Relaxed structures from a DFT study of Cr on Al's site at the threading screw (c-type) dislocation in AlN (P63mc)

They can include metastable forms and reference structures, such as a clean host or a free molecule. Learned potentials proposed many of the starting structures, and made any amorphous part.

The defect in the dipole's cell (Al335CrN336, net moment 3 μB), relaxed in r2SCAN:
672
Lattice="17.0646 -18.8737 2.4891 20.2065 18.8737 -2.4891 0 0 9.9566" pbc="T T T"
N 26.645 11.684 -1.417
N 17.379 11.669 -1.331
N 15.846 14.321 -1.319
N 20.46 11.691 -1.206
N 23.554 11.694 -1.236
N 18.911 14.402 -1.103
N 22.007 14.402 -1.051
Al 14.23 9.885 -1.023
Al 26.671 9.882 -0.872
Al 15.801 7.221 -0.823
Al 17.353 9.88 -0.765
Al 15.798 12.534 -0.825
N 20.449 17.106 -0.799
Al 25.117 7.191 -0.744
Al 20.454 9.886 -0.654
Al 23.561 9.888 -0.69
Al 25.119 12.578 -0.675
Al 17.349 4.504 -0.555
Al 18.902 7.189 -0.646
Al 22.009 7.19 -0.619
Al 18.9 12.582 -0.625
Al 22.008 12.583 -0.575
Al 20.456 4.497 -0.463
Al 23.574 4.494 -0.517
Al 17.338 15.268 -0.519
Al 20.452 15.275 -0.392
Al 18.907 1.811 -0.228
Al 22.022 1.809 -0.218
N 4.91 4.505 -0.109
N 31.182 1.856 -0.01
Al 23.532 -0.879 0.119
Al 1.797 0.881 0.087
Al 4.895 0.882 0.088
Al 35.951 0.877 0.132
N 7.977 4.616 0.095
Al 14.121 -0.92 0.201
Al 7.938 0.928 0.249
N 9.333 2.076 0.172
N 32.829 4.515 0.211
Al 26.574 -0.925 0.306
Al 32.755 0.918 0.257
N 9.596 7.207 0.402
Al 15.771 -3.575 0.496
Al 25.084 -3.592 0.532
Al 6.451 3.596 0.48
N 11.156 9.891 0.544
N 11.07 -4.499 0.602
N 11.157 4.504 0.588
N 29.789 -4.504 0.671
Al 29.695 -1.5 0.738
Al 11.062 1.501 0.674
N 29.709 4.502 0.684
Al 12.67 -3.527 0.825
Al 7.976 6.351 0.807
N 12.709 7.204 0.76
Al 26.603 -6.345 0.895
Al 31.308 3.525 0.899
Al 9.445 3.773 0.882
N 28.188 7.193 0.882
N 14.259 9.898 0.879
Al 28.076 -3.77 0.954
N 12.873 1.962 1.04
N 26.633 9.878 1.027
N 7.98 -4.485 1.056
N 31.505 -1.962 1.103
N 26.621 4.488 1.127
N 14.281 4.554 1.097
N 15.817 7.21 1.077
N 17.362 9.899 1.133
N 15.806 12.6 1.07
Al 11.134 -6.283 1.18
N 9.563 -1.735 1.222
Al 11.116 6.304 1.167
N 25.083 7.189 1.152
N 20.451 9.895 1.247
N 23.542 9.896 1.21
N 25.092 12.596 1.227
Al 9.573 -8.988 1.32
Al 29.741 -6.3 1.271
N 4.902 -4.476 1.346
N 28.199 1.738 1.288
N 17.347 4.474 1.345
Al 29.78 6.282 1.283
N 18.902 7.183 1.254
N 21.995 7.185 1.282
Al 12.672 8.997 1.318
N 18.905 12.606 1.274
N 21.998 12.602 1.325
N 20.445 4.474 1.438
N 23.544 4.478 1.386
N 17.348 15.311 1.372
Al 9.567 -3.617 1.511
N 6.429 -1.775 1.527
Al 28.222 8.983 1.468
Al 14.221 11.688 1.474
N 20.448 15.302 1.506
Al 8.018 -6.299 1.552
Al 31.332 -3.679 1.632
N 34.402 -1.749 1.629
N 15.77 1.75 1.581
N 25.069 1.778 1.574
Al 28.208 3.619 1.584
Al 12.703 3.682 1.559
Al 14.236 6.344 1.576
Al 26.662 6.299 1.64
Al 15.787 9.006 1.621
N 3.349 -1.771 1.667
N 18.883 1.771 1.673
N 21.989 1.773 1.683
Al 25.106 8.984 1.719
Al 17.339 11.688 1.747
Al 26.653 11.652 1.666
Al 15.763 14.388 1.734
Al 17.335 6.297 1.814
Al 18.894 8.988 1.8
Al 22.001 8.989 1.835
Al 23.555 11.683 1.842
Al 6.469 -3.609 1.915
Al 15.773 3.608 1.916
Al 20.446 6.293 1.914
Al 23.554 6.295 1.864
Al 20.446 11.686 1.87
N 17.306 -0.927 1.994
N 20.43 -0.919 1.986
N 23.537 -0.925 2.024
N 1.793 0.921 1.987
N 4.899 0.928 1.994
N 35.94 0.927 2.027
Al 25.109 3.612 1.968
Al 18.881 14.383 1.973
Al 21.999 14.378 2.026
Al 3.357 -3.602 2.074
N 14.096 -0.973 2.121
N 7.944 0.941 2.114
Al 18.885 3.602 2.077
Al 21.997 3.603 2.093
Al 7.882 -0.886 2.223
N 26.579 -0.936 2.17
Al 32.769 -0.948 2.246
Al 10.671 -0.715 2.204
Al 14.137 0.949 2.189
N 32.731 0.972 2.176
N 18.863 -14.382 2.33
N 18.877 -3.604 2.264
N 21.996 -3.603 2.281
Al 4.892 -0.912 2.335
Al 29.309 0.717 2.268
Al 17.319 0.913 2.338
Al 26.522 0.891 2.277
Al 20.434 17.067 2.272
N 15.739 -14.382 2.421
N 20.443 -6.281 2.43
N 15.754 -3.612 2.39
N 25.104 -3.616 2.437
Al 1.796 -0.912 2.374
Al 35.952 -0.912 2.372
Al 20.434 0.914 2.373
Al 23.53 0.915 2.365
N 10.972 1.001 2.435
N 6.471 3.62 2.385
N 17.31 -11.701 2.506
N 20.421 -11.683 2.479
N 21.983 -8.971 2.548
N 17.318 -6.29 2.489
N 23.55 -6.297 2.539
N 29.607 -1 2.498
N 23.518 -11.644 2.606
N 15.762 -9 2.631
N 18.867 -8.983 2.559
N 14.199 -11.676 2.694
N 25.1 -8.994 2.736
N 14.213 -6.338 2.695
N 12.64 -3.68 2.731
Al 15.744 -1.762 2.73
Al 18.874 -1.774 2.669
Al 21.985 -1.774 2.688
Al 3.348 1.777 2.673
N 9.55 3.699 2.741
N 8.021 6.329 2.707
N 26.649 -6.323 2.794
N 28.18 -3.695 2.813
Al 25.067 -1.781 2.819
Al 6.432 1.784 2.773
Al 34.378 1.759 2.779
N 31.279 3.679 2.804
Al 17.311 -15.301 2.873
Al 20.418 -15.299 2.853
N 12.64 -8.989 2.886
Al 20.439 -4.465 2.917
Al 14.203 -15.301 3.04
Al 18.872 -12.604 3.031
N 11.074 -11.675 2.996
Al 17.33 -4.468 2.968
Al 23.536 -4.478 3.005
Al 9.49 1.853 3.045
Al 4.904 4.481 2.966
Al 15.767 -12.607 3.137
Al 21.967 -12.589 3.08
Al 17.313 -9.921 3.139
Al 20.438 -9.893 3.098
Al 18.892 -7.15 3.064
Al 21.98 -7.17 3.099
N 11.086 -6.3 3.081
Al 28.124 -1.85 3.108
N 11.158 6.28 3.068
Al 23.514 -9.867 3.225
N 9.533 -8.987 3.218
Al 15.797 -7.204 3.195
N 29.78 -6.279 3.171
Al 14.246 -4.536 3.178
Al 7.973 4.525 3.226
Al 32.885 4.531 3.25
N 29.733 6.302 3.185
N 12.711 8.974 3.218
Al 14.225 -9.891 3.327
Al 25.072 -7.196 3.282
Al 26.604 -4.519 3.297
Al 12.728 -1.956 3.317
Al 12.668 -12.584 3.379
N 9.425 -3.723 3.381
Al 31.365 1.956 3.384
N 28.19 8.992 3.368
N 14.265 11.676 3.371
Al 26.633 -9.876 3.475
Al 12.681 -7.2 3.478
N 7.957 -6.328 3.453
N 31.297 -3.524 3.53
N 12.67 3.526 3.457
N 28.069 3.726 3.454
N 14.25 6.274 3.47
N 26.608 6.334 3.542
Al 9.563 7.195 3.472
N 15.809 8.978 3.519
Al 11.121 -9.894 3.624
Al 28.187 -7.187 3.586
N 25.081 8.997 3.619
Al 11.125 9.891 3.625
N 17.368 11.681 3.642
N 26.636 11.672 3.567
N 15.833 14.386 3.617
Al 11.103 -4.511 3.667
Al 11.073 4.499 3.686
N 17.349 6.27 3.712
N 18.907 8.977 3.699
N 21.998 8.985 3.736
N 23.549 11.7 3.743
Al 9.568 -7.207 3.838
Al 29.702 -4.494 3.768
N 6.428 -3.576 3.825
N 10.964 -1.373 3.8
N 15.788 3.565 3.807
Al 29.744 4.511 3.75
N 20.446 6.275 3.814
N 23.536 6.281 3.766
Al 12.662 7.192 3.849
N 20.457 11.691 3.771
N 29.604 1.37 3.865
N 25.074 3.58 3.878
N 18.91 14.397 3.876
N 22.009 14.404 3.927
N 3.338 -3.573 3.974
N 18.888 3.576 3.975
N 21.985 3.576 3.992
Al 28.215 7.205 3.952
Al 14.227 9.885 3.958
N 7.902 -0.868 4.07
N 14.128 0.87 4.103
N 26.546 0.872 4.125
Al 26.661 9.879 4.11
Al 15.79 12.574 4.13
Al 7.967 -4.593 4.172
Al 9.287 -2.054 4.206
N 4.877 -0.878 4.234
N 32.757 -0.867 4.162
N 17.313 0.882 4.231
Al 14.199 4.489 4.151
Al 26.61 4.595 4.244
Al 15.777 7.192 4.154
Al 25.091 7.22 4.237
Al 17.34 9.882 4.208
N 20.466 17.104 4.174
Al 31.091 -1.765 4.327
N 1.787 -0.882 4.273
N 35.941 -0.878 4.265
N 20.431 0.886 4.271
N 23.522 0.883 4.265
Al 12.463 1.769 4.261
Al 27.928 2.055 4.27
Al 18.887 7.188 4.329
Al 20.447 9.887 4.324
Al 23.552 9.898 4.289
Al 25.118 12.583 4.303
Al 4.9 -4.503 4.424
Al 17.316 4.495 4.42
Al 21.995 7.195 4.36
Al 18.897 12.579 4.353
Al 22.006 12.586 4.404
Al 20.436 4.499 4.514
Al 23.541 4.504 4.465
Al 17.345 15.264 4.457
N 15.808 -1.814 4.625
N 18.901 -1.8 4.567
N 22.022 -1.795 4.588
Al 34.343 -1.802 4.649
N 3.376 1.805 4.573
Al 15.711 1.805 4.601
Al 20.456 15.274 4.583
Al 6.43 -1.809 4.664
N 25.157 -1.805 4.721
N 6.514 1.808 4.675
Al 18.867 1.81 4.742
Al 25.07 1.812 4.71
N 34.441 1.82 4.675
N 17.307 -15.27 4.773
N 20.424 -15.268 4.754
N 20.467 -4.465 4.816
Al 3.342 -1.809 4.751
Al 21.982 1.811 4.767
N 14.182 -15.268 4.934
N 18.871 -12.59 4.932
N 17.332 -4.483 4.867
N 23.579 -4.492 4.909
N 9.695 1.858 4.902
N 4.935 4.496 4.87
N 15.743 -12.605 5.035
N 21.984 -12.576 4.981
N 17.249 -9.975 5.036
N 20.486 -9.909 4.993
N 22.008 -7.174 5
N 18.918 -7.072 4.952
N 28.339 -1.856 4.967
N 23.548 -9.87 5.124
N 15.803 -7.23 5.097
N 14.272 -4.612 5.074
Al 17.353 -0.877 5.066
Al 20.454 -0.877 5.063
Al 23.573 -0.872 5.109
Al 1.816 0.881 5.065
Al 4.932 0.879 5.078
Al 35.989 0.881 5.099
N 8.055 4.516 5.117
N 32.907 4.616 5.147
Al 17.304 -17.099 5.176
N 14.193 -9.881 5.225
N 25.118 -7.199 5.179
N 26.693 -4.515 5.188
N 12.916 -2.072 5.15
Al 14.308 -0.92 5.226
Al 26.766 -0.919 5.235
Al 8.126 0.923 5.179
N 31.552 2.076 5.218
N 12.644 -12.541 5.269
Al 18.901 -3.568 5.339
Al 32.945 0.924 5.286
Al 18.869 -14.406 5.407
N 26.671 -9.887 5.374
N 12.653 -7.204 5.381
Al 22.013 -3.559 5.361
N 9.609 7.194 5.37
Al 15.759 -14.416 5.502
N 11.086 -9.886 5.525
Cr 18.857 -8.964 5.524
N 28.239 -7.201 5.484
Al 20.465 -6.238 5.527
Al 15.793 -3.582 5.458
Al 25.113 -3.574 5.528
Al 6.476 3.579 5.474
N 11.158 9.882 5.524
Al 17.314 -11.738 5.602
Al 20.419 -11.699 5.566
Al 21.984 -8.962 5.639
Al 17.344 -6.254 5.571
Al 23.55 -6.271 5.621
N 11.091 -4.5 5.566
N 11.178 4.5 5.579
Al 23.509 -11.667 5.691
Al 15.775 -9.012 5.721
N 9.54 -7.197 5.739
N 29.811 -4.503 5.662
Al 11.186 -1.498 5.652
Al 29.823 1.5 5.717
N 29.73 4.507 5.651
N 12.705 7.189 5.746
Al 14.23 -11.682 5.763
Al 25.085 -8.984 5.815
Al 14.274 -6.348 5.785
Al 9.578 3.529 5.803
Al 8.016 6.295 5.777
Al 26.646 -6.291 5.867
Al 12.803 -3.77 5.86
Al 28.212 -3.526 5.877
Al 31.442 3.77 5.934
N 28.187 7.21 5.853
N 14.262 9.879 5.856
Al 12.671 -8.994 5.966
N 9.375 -1.958 6.018
N 14.268 4.485 6.034
N 15.811 7.186 6.05
N 26.644 9.902 6.01
N 15.846 12.54 6.03
Al 11.121 -11.68 6.081
Al 11.132 -6.299 6.145
N 7.967 -4.549 6.076
N 28.014 1.963 6.082
N 26.61 4.556 6.148
N 25.079 7.213 6.137
N 17.37 9.873 6.107
N 12.684 1.737 6.2
Al 11.113 6.284 6.157
N 18.905 7.176 6.231
N 20.455 9.891 6.225
N 23.544 9.905 6.19
N 25.104 12.608 6.203
Al 9.572 -8.99 6.296
Al 29.74 -6.283 6.261
N 4.901 -4.469 6.324
N 31.321 -1.737 6.268
N 17.347 4.476 6.323
Al 29.777 6.303 6.25
N 21.997 7.185 6.261
Al 12.675 8.985 6.296
N 18.918 12.594 6.255
N 22.007 12.603 6.304
N 20.45 4.472 6.416
N 23.546 4.475 6.365
Al 28.228 8.998 6.447
Al 14.238 11.667 6.44
N 17.381 15.295 6.367
Al 9.545 -3.678 6.538
N 15.819 1.777 6.505
Al 12.681 3.619 6.489
Al 14.23 6.299 6.529
N 20.47 15.301 6.482
Al 8.012 -6.339 6.554
Al 31.312 -3.618 6.563
N 34.451 -1.776 6.553
N 6.477 -1.746 6.56
N 18.901 1.772 6.645
N 25.118 1.75 6.607
Al 28.187 3.68 6.611
Al 26.658 6.344 6.643
Al 15.788 8.986 6.594
Al 26.677 11.688 6.644
N 3.366 -1.767 6.652
N 22.007 1.769 6.668
Al 25.11 9.005 6.702
Al 17.362 11.652 6.724
Al 15.845 14.279 6.733
Al 17.337 6.294 6.792
Al 23.558 6.296 6.842
Al 18.901 8.978 6.778
Al 22.007 8.989 6.814
Al 20.459 11.681 6.849
Al 23.566 11.692 6.82
Al 6.475 -3.604 6.895
Al 15.78 3.611 6.893
Al 25.117 3.607 6.948
Al 20.45 6.29 6.892
N 17.351 -0.926 6.972
N 20.458 -0.92 6.965
N 23.582 -0.927 7.005
N 1.819 0.923 6.966
N 4.942 0.931 6.973
N 35.985 0.929 7.005
Al 18.913 14.371 6.954
Al 22.019 14.379 7.004
N 17.325 -17.067 7.075
Al 3.362 -3.599 7.056
N 14.304 -0.938 7.092
N 32.94 0.937 7.15
N 8.15 0.978 7.099
Al 18.892 3.603 7.052
Al 22.005 3.601 7.075
N 18.893 -3.606 7.241
N 26.787 -0.975 7.154
Al 8.11 -0.944 7.168
Al 30.211 -0.716 7.247
Al 11.577 0.718 7.183
Al 14.366 0.889 7.202
Al 26.75 0.947 7.224
N 18.878 -14.382 7.308
N 22.011 -3.605 7.261
Al 4.93 -0.909 7.317
Al 32.997 -0.89 7.257
Al 35.99 -0.912 7.345
Al 17.357 0.915 7.313
Al 23.569 0.913 7.35
Al 20.474 17.065 7.257
N 15.763 -14.375 7.402
N 20.448 -6.285 7.426
N 15.778 -3.615 7.365
N 25.127 -3.615 7.423
N 11.276 -0.999 7.413
Al 1.815 -0.911 7.352
Al 20.454 0.913 7.351
N 6.492 3.618 7.37
N 17.318 -11.698 7.5
N 20.433 -11.687 7.466
N 18.87 -8.99 7.506
N 21.99 -8.983 7.536
N 17.331 -6.293 7.471
N 23.559 -6.296 7.52
N 29.912 1.001 7.478
N 23.544 -11.676 7.587
N 15.771 -8.992 7.617
Al 18.902 -1.776 7.649
Al 3.375 1.78 7.648
N 14.221 -11.645 7.664
N 25.106 -9.001 7.712
N 14.228 -6.324 7.685
N 12.698 -3.696 7.719
Al 22.012 -1.775 7.665
Al 6.503 1.768 7.709
N 9.607 3.681 7.709
N 8.034 6.337 7.67
Al 20.434 -15.3 7.832
N 26.665 -6.338 7.757
N 28.239 -3.681 7.781
Al 15.817 -1.78 7.752
Al 25.14 -1.765 7.756
Al 34.453 1.782 7.8
N 31.339 3.697 7.792
Al 17.328 -15.3 7.853
N 12.644 -8.979 7.866
Al 17.346 -4.475 7.945
Al 20.448 -4.467 7.898
Al 4.915 4.477 7.947
Al 14.227 -15.284 8.003
Al 18.881 -12.604 8.013
N 11.087 -11.661 7.984
Al 18.894 -7.177 8.042
N 11.091 -6.275 8.047
Al 23.549 -4.474 7.988
Al 12.758 -1.85 8.024
Al 15.776 -12.597 8.111
Al 21.98 -12.597 8.06
Al 17.332 -9.906 8.122
Al 20.429 -9.89 8.079
Al 21.989 -7.176 8.079
Al 31.395 1.851 8.088
N 11.161 6.3 8.059
Al 23.526 -9.888 8.199
N 9.538 -8.967 8.197
Al 15.805 -7.198 8.181
N 29.785 -6.304 8.162
Al 14.275 -4.52 8.205
Al 26.633 -4.535 8.227
Al 8.002 4.537 8.156
N 29.739 6.282 8.15
N 12.712 8.984 8.196
Al 14.236 -9.873 8.308
Al 25.081 -7.202 8.252
Al 9.52 1.958 8.296
Al 32.915 4.521 8.277
N 28.196 8.981 8.347
N 14.269 11.671 8.342
Al 12.708 -12.528 8.365
N 7.998 -6.269 8.449
N 31.45 -3.727 8.432
N 9.577 -3.522 8.436
Al 28.154 -1.957 8.361
N 12.823 3.724 8.359
N 14.29 6.329 8.43
Al 26.635 -9.89 8.451
Al 12.685 -7.188 8.452
N 28.222 3.526 8.508
N 26.649 6.277 8.537
Al 9.565 7.197 8.456
N 15.821 8.994 8.495
Al 11.123 -9.878 8.605
Al 28.19 -7.198 8.569
Al 11.145 4.512 8.645
N 25.096 8.983 8.6
Al 11.122 9.884 8.602
Al 11.175 -4.494 8.665
Al 29.775 -4.512 8.728
Al 29.817 4.497 8.747
N 17.364 6.278 8.694
N 23.551 6.272 8.741
N 18.916 8.974 8.679
N 22.005 8.981 8.714
Al 9.585 -7.186 8.829
N 6.46 -3.561 8.786
N 29.916 -1.372 8.843
N 11.283 1.374 8.779
N 15.821 3.578 8.803
N 25.107 3.565 8.839
N 20.458 6.273 8.792
Al 12.679 7.205 8.816
Al 28.233 7.19 8.942
N 3.36 -3.572 8.954
N 14.346 0.871 9.049
N 18.911 3.575 8.952
N 22.008 3.574 8.973
Al 8.049 -4.485 9.13
N 8.119 -0.865 9.082
N 32.974 -0.871 9.104
N 26.762 0.867 9.138
Al 14.281 4.594 9.15
Al 31.592 -2.056 9.248
Al 9.784 -1.764 9.24
N 4.936 -0.877 9.21
N 35.999 -0.879 9.245
N 17.371 0.881 9.212
N 20.462 0.884 9.25
N 23.579 0.88 9.242
Al 12.96 2.056 9.184
Al 26.692 4.488 9.201
N 1.819 -0.881 9.251
Al 28.427 1.766 9.304
Al 4.932 -4.491 9.399
N 3.348 1.808 9.547
Al 6.537 -1.801 9.58
N 18.873 -1.803 9.55
N 21.989 -1.805 9.563
N 6.438 1.824 9.605
Al 15.818 1.811 9.642
Al 25.177 1.804 9.627
N 20.436 -15.264 9.731
Al 3.382 -1.806 9.722
N 15.734 -1.804 9.653
N 25.078 -1.822 9.651
Al 34.45 -1.81 9.689
N 34.364 1.805 9.701
N 17.322 -15.264 9.753
N 17.313 -4.492 9.848
N 20.435 -4.488 9.796
N 14.209 -15.256 9.907
N 18.877 -12.581 9.911
N 23.548 -4.504 9.887
N 12.553 -1.856 9.881
N 15.76 -12.574 10.011
N 21.988 -12.577 9.96
N 17.323 -9.888 10.03
N 20.427 -9.881 9.99
N 18.878 -7.189 9.953
N 21.991 -7.186 9.976
Al 20.433 -0.879 10.042
N 23.536 -9.882 10.096
N 15.767 -7.196 10.078
N 26.612 -4.616 10.123
N 14.193 -4.514 10.096
Al 17.317 -0.876 10.055
Al 17.331 -17.094 10.158
N 14.206 -9.874 10.206
N 25.089 -7.229 10.151
N 27.967 -2.076 10.194
N 12.663 -12.547 10.265
Al 18.88 -3.571 10.321
Al 21.987 -3.572 10.339
Al 18.879 -14.399 10.387
N 26.665 -9.889 10.353
N 12.639 -7.194 10.351
Al 15.777 -14.394 10.476
Al 20.425 -11.691 10.536
N 11.089 -9.885 10.502
N 28.224 -7.208 10.472
Al 17.331 -6.272 10.547
Al 20.435 -6.268 10.491
Al 17.329 -11.699 10.566
Al 18.877 -8.98 10.586
Al 21.975 -8.973 10.605
Al 23.531 -6.282 10.595
Al 23.515 -11.674 10.662
Al 15.784 -8.985 10.691
N 9.543 -7.191 10.726
Al 14.239 -11.673 10.754
Al 25.07 -9.001 10.792
Al 14.231 -6.293 10.759
Al 12.675 -8.984 10.943
Al 11.125 -11.682 11.054
N 17.297 -17.069 12.058
